In$_2$AlAs$_3$ (space group C222, No. 21) by PET-OMAD-S+D3(BJ) (machine-learned potential) -> compression modulus 63 GPa